Computed values

compound	case	functional	remark	mean ICOHP of the intact back bonds to Cu before the modification (surface Cu bonded to 1 F of the added atoms) [eV]	mean ICOHP of the intact back bonds to Cu after the modification (surface Cu bonded to 1 F of the added atoms) [eV]
copper (110) surface, bare before adsorption, with 2.8 × 10¹⁴ F atoms/cm² adsorbed	surface area of 0.72 nm² per cell	r²SCAN+rVV10	from a provisional projection	-0.93	-0.83